LAK on r2SCAN geometries run on gallium zinc oxide (amorphous, 2 Ga per 1 Zn), Ga atom (bonded to 5 O at 1.86 to 1.97 Å), defect-free, quenched sample 2 (remark: such values missed their lab check; a learned potential made the glass) finished: quadrupole coupling C_Q of ⁷¹Ga = 15.2 MHz
r2SCAN+rVV10 run on bare Ru(0001), tricarbonyl(2,3-dimethylbutadiene)ruthenium adsorbed on a full inhibitor layer of bis(dimethylamino)dimethylsilane (bound by SiMe2(NMe2)2 → SiC6H17N2* + ½ H2; 1.9 per nm²), 1.57 nm² cell finished: shortest distance from the molecule's O to an inhibitor's H = 2.51 Å, height of the precursor's Ru above the undisturbed layer's top heavy atom = 1.5 Å, net Bader charge of the adsorbed molecule = -0.03 e
LDA run on polar orthorhombic (Pca21) HfO2 with Ba on 3.12% of the cation sites and compensating vacancies on 1.56% of the O sites, (111) film at +3% biaxial strain, one quasi-random Hf31BaO63 cell (remark: not checked against measurements) finished: calculated band gap (counting any defect levels) = 3.97 eV
ωB97X-D3(BJ) run on gaseous In(OSiH3)⁻, doublet, anion of: (siloxo)indium finished: In-O distance = 2.146 Å
harmonic transition-state theory on RPBE//rev-vdW-DF2 run on SiFI3* → SiFI2* + I* on the Si-terminated tetragonal WSi2(112) surface (remark: the saddle is mainly another motion than the bond's breaking; the reactant is unbound in this method, so this means little) finished: log10 of the forward rate constant in s⁻¹ (200 °C) = 8.9, log10 of the forward rate constant in s⁻¹ (300 °C) = 9.6, log10 of the forward rate constant in s⁻¹ (400 °C) = 10.0
r2SCAN run on interstitial H near the interface of nitrided SiO2 on the polar faces of 4H-SiC, 1.0 Å into the 4H-SiC from interface 1, the Si face, (0001), of 4H-SiC against nitrided SiO2, bonded to 1 C + 1 Si at charge +1, bonded to 2 Si at charge -1 (remark: one site in one model; a metastable level in HSE06; the same calculation in HSE06 missed its lab check) finished: transition level above valence band of 4H-SiC (+1/0) = 1.77 eV
one-shot HSE06 on r2SCAN+rVV10 orbitals and geometries run on unsupported 7-cation-layer (011) slab cleaved from ferroelectric o-HfO2 (Pca21), polar axis c, bare (remark: not checked against measurements; it may have no barrier to the lower form; only metastable; the k-mesh can miss a band edge) finished: electron affinity (from the bulk band edge, polarization's positive face) = -0.12 eV, electron affinity (from the bulk band edge, polarization's negative face) = 1.94 eV
rev-vdW-DF2 run on elementary step C2H2_ad → 2 CH_ad on Si-terminated TaSi2(10-12) (remark: not checked against measurements) finished: reaction energy (each species adsorbed separately) = -0.44 eV
r2SCAN+rVV10 run on monoclinic (P21/c) ZrO2 with Ga on 6.25% of the cation sites and Nb on 6.25% of the cation sites, stress-free, one quasi-random Zr28Ga2Nb2O64 cell (remark: not checked against measurements) finished: mean optical permittivity = 4.95
PBE0-D3(BJ)//ωB97X-D3(BJ) run on gas-phase dissociative electron attachment e⁻ + SnMe2(iPr) → SnMe2⁻ + iPr (remark: not checked against measurements) finished: thermochemical threshold energy at 0 K = 0.54 eV
LAK on r2SCAN geometries run on reduced-density amorphous InGaZnO4 (ρ = 4.75 g cm⁻³), H atom (neighbours In at 1.71 Å (which has 3 O); nearest O at 3.06 and 3.21 Å) at an O vacancy holding two H (charge 0; as two H on metals; the missing O was bonded to 2 In and 1 Zn; nearest metals In at 2.1 Å, In at 2.5 Å, Zn at 2.5 Å, Zn at 2.6 Å and Zn at 3.7 Å) (remark: such values missed their lab check, which had only other elements; a learned potential made the glass) finished: quadrupole coupling C_Q of ²H = 0.066 MHz, field-gradient asymmetry η = 0.04
ωB97M-V//ωB97X-D3(BJ) run on the gas-phase dissociation InMe2Ph⁺ → InMePh + CH3⁺ (remark: not checked against measurements) finished: dissociation energy at 0 K = 4.44 eV